| Crystal | Space group | Case | Functional | Remark | Result |
|---|---|---|---|---|---|
| gaseous thiophene | - | - | PBE0-D3(BJ)//ωB97X-D3(BJ) | - | vertical ionization energy 8.93 eV; adiabatic ionization energy 8.68 eV |
| an interstitial O2 molecule in amorphous In-Ga-Zn oxide (In:Ga:Zn = 10:1:1) | - | at a site beside a void where it rests at charge 0 as a triplet O2 molecule, with O bonded to no metal, and O bonded to In at 2.43 Å, Fermi level at the conduction band minimum, against O2 gas | DFT-r2SCAN | a learned potential made the glass; not checked against measurements, and a related check on crystals missed; without dispersion; one site in one model | formation energy (charge 0) 1.07 eV; formation energy (charge -1) 0.84 eV; formation energy (charge -2) 0.93 eV |
| CH₃CH₂CH₂C* → CH₃CH₂CHC* + H* on Si-terminated TiSi(210) (b < c < a) | - | - | rev-vdW-DF2 | not checked against measurements | reaction energy (each species adsorbed separately) 0.26 eV |
| pre-reactive complex of the abstraction InCl₃ + SiH₃ → InCl₂ + SiH₃Cl in the gas phase | - | doublet spin state | ωB97M-V//ωB97X-D3(BJ) | not checked against measurements | enthalpy at 298 K relative to the separated reactants -42.5 kJ/mol |
| Co (0001), bare | - | reaction [C2H3O2]* + HfCl4 → Cl* + [C2H3O2]HfCl3* at a full inhibitor layer of acetic acid (bound by AcOH → C2H3O2* + ½ H2; 6.8 per nm²), less one molecule per cell,, simulation cell cross-section 1.47 nm² | optB88-vdW//r2SCAN+rVV10 | not checked against measurements; from a constrained structure, not a true saddle | transition-state energy (relative to the separated reactants) -2.07 eV; activation barrier (from the adsorbed state) 0.33 eV |
| H–Si(100)(2×1) with one Si–H bond per dimer atom | - | C atom (in C6H18N3Zr; bonded to 3 H and N; one of 6 alike) of the adsorbed product of the step Si-H* + Zr(NMe2)4 → Si-Zr(NMe2)3* + HNMe2, adsorbed at an areal density of 0.85/nm² | HSE06 ΔSCF on r2SCAN+rVV10 geometries | not checked against measurements; the product may have lower forms | core-level C 1s binding-energy shift (relative to C bonded to 3 H and N in gaseous Zr(NMe2)4) -0.04 eV |
| clean (-111) surface of monoclinic HfO₂ | - | ordered monolayer of the phosphonic acid C10H6F17O3P (R-PO(OH)2 → RPO3H* + H*, R = 1H,1H,2H,2H-perfluorodecyl, H* on a surface anion), Γ = 2.29 molecules nm⁻², 1/cell | BEEF-vdW on rev-vdW-DF2 geometries | this kind of calculation missed its lab check; such changes were mostly too negative; protons moved, so the layer isn't quite the equation's product | change in work function on coating (the step in the vacuum level, with no band bending) 0.09 eV |
| gas-phase electron-impact dissociative ionization e + PF₂Br → PFBr⁺ + F + 2e | - | - | PBE0-D3(BJ)//ωB97X-D3(BJ) | not checked against measurements | thermochemical threshold energy at 0 K 13.78 eV |
| Mo native oxide, modeled as a-MoO₃ with 4.1 OH/nm² | - | reaction O-H* + HfCpCl3 → O-Hf(C5H5)Cl2* + HCl (HfCpCl3 = trichloro(cyclopentadienyl)hafnium), simulation cell cross-section 1.46 nm² | optB88-vdW//r2SCAN+rVV10 | r2SCAN+rVV10 missed its lab check on barriers; one patch of a glass that a learned potential made | activation barrier (from the adsorbed state) 0.59 eV; transition-state energy (relative to the separated reactants) -0.61 eV |
| (210)-cut slab of B1-MgO (Fm-3m) with 16 cationic layers and vacuum on both sides | - | 2 by 1 cell, each surface having taken up 2 HF for every 39 Å² | r2SCAN+rVV10 | not checked against measurements | surface energy (mean of both faces, relative to the crystal and free HF at 0 K) -0.3 J/m²; energy relative to the bulk rock salt (Fm-3m) phase and free HF at 0 K -40.3 meV per cation; energy change from the bare film (per HF taken up, negative if favorable) -2.842 eV |
| Ta4N3 | I4/mmm | Cu migration by the vacancy mechanism, an ordered alloy, on Ta's site, paired with a vacancy of Ta | DFT-r2SCAN | not checked against measurements; activation energies built on it missed their lab check | migration barrier (within the (001) plane) 4.43 eV; upper bound on the migration barrier (in all three dimensions) 4.85 eV; top of the highest hop in which the guest moves (above the lowest guest-vacancy pair) 1.16 eV |
| alpha-quartz silica | P3₂21, trigonal | silicon-site niobium (Nb_Si), charge 0, spin 1/2, about C2 symmetry, nucleus: Nb with 4 O at 1.89 to 1.90 Å, part of the defect and with the most spin | DFT-HSE06 | not checked against measurements | quadrupole coupling eQVzz/h of ⁹³Nb -40.6 MHz; field-gradient asymmetry η 0.21 |
| electron attachment to an isolated HfCl(NH₂)₃ molecule with dissociation into neutral HfCl(NH₂)₂ and the NH₂⁻ anion | - | - | CCSD(T)//ωB97X-D3(BJ) | not checked against measurements | thermochemical threshold energy at 0 K 3.87 eV |
| reaction [NbO(OH)₃(H₂O)₂] + C₃H₄O₄ ⇌ [NbO(C₃H₂O₄)(OH)(H₂O)₂] + 2 H₂O in aqueous solution | - | ligand, in any protonation state: malonate | r2SCAN-D4/SMD//B3LYP-D4 with 12 explicit outer waters | not checked against measurements, and ωB97M-V/SMD's mean absolute error on binding constants is 1.8 log units | log10 of the equilibrium constant at 25 °C 4.8 |
| hexagonal Al₃Ir | P6₃/mmc, hexagonal | - | DFT-PBEsol | not checked against measurements; the lattice has imaginary phonons at 295 K in one or more functionals | product ρλ of resistivity and mean free path (constant mean free path, along a) 30.2 ×10⁻¹⁶ Ω m²; product ρλ of resistivity and mean free path (constant mean free path, along c) 16.5 ×10⁻¹⁶ Ω m²; product ρλ of resistivity and mean free path (constant mean free path, averaged over directions) 23.7 ×10⁻¹⁶ Ω m² |
| (0001) face of ruthenium with 25% of its hcp hollows filled by oxygen in a 2×2 superstructure | - | C atom (bonded to 3 H and N; C-N 1.45 Å; one of 2 alike) of intact adsorbed SiMe2(NMe2)2, adsorbed at an areal density of 0.99/nm² | r2SCAN+rVV10 | - | shortest bond length C-H 1.09 Å; longest bond length C-H 1.10 Å; height above the adsorbate-free surface's top heavy atom 2.7 Å |